crystal & space group & case & theory & remark & work function Φ [eV] \\
\hline
monoclinic V2Mo5 & C2/m, No. 12 & (001) face, film thickness 13.6 Å & HSE & - & 3.7 \\
hexagonal Sc3NiGa3Ge2 & P-62m, No. 189 & (10-10) face, film thickness 17.2 Å & HSE & - & 3.5 \\
ordered MoS0.5SeTe0.5 & - & Sb atom occupying a Se lattice site (site 2 of 2) in a sheet, 1 out of 12 & DFT-LDA & doubtful & 5.0 \\
tetragonal Mg3ScNi4 & P4/mmm, No. 123 & (110) face, film thickness 10.9 Å & GGA-PBEsol & - & 4.1 \\
RuRh4 & I4/m & (001) surface, 7.5 Å film & HSE & - & 5.2 \\
monoclinic W5Ag2 & C2/m, No. 12 & (110) face, film thickness 4.4 Å & HISS & - & 4.4 \\
cubic PtPS & P2_13, No. 198 & (110) face, film thickness 8.2 Å & DFT-LDA & - & 5.3 \\
monoclinic TiSn2TaS8 & P2/m, No. 10 & isolated sheet, layer number N = 1 & r²SCAN+D3(BJ) & doubtful & 5.8 \\
ordered Hf0.75Ti0.25S1.25Se0.75 & - & neutral Se monovacancy (site 3 of 3) in a sheet, 36 atoms/cell & DFT-LDA & - & 5.3 \\
Ti2NbAl5 & I4/mmm & (100) surface, 5.9 Å film & GGA-PBEsol & - & 4.3 \\
monoclinic Ni7In3 & C2/m, No. 12 & (100) face, film thickness 19.5 Å & GGA-PBEsol & - & 4.4 \\
tetragonal Sc3Ru2Al & P4/mmm, No. 123 & (101) face, film thickness 12.3 Å & HLE17 & - & 4.1 \\
orthorhombic Ag2In3Bi & Fmm2, No. 42 & (110) face, film thickness 7.4 Å & r²SCAN & - & 3.9 \\
tetragonal RuIr2Co & P4/mmm, No. 123 & (110) face, film thickness 5.7 Å & GGA-PBEsol & - & 5.3 \\
orthorhombic Ni2AuZn & Pmmn, No. 59 & (100) face, film thickness 6.4 Å & GAM & - & 4.7 \\
orthorhombic YNiIn2 & Cmcm, No. 63 & (001) face, film thickness 3.6 Å & r²SCAN & - & 3.9 \\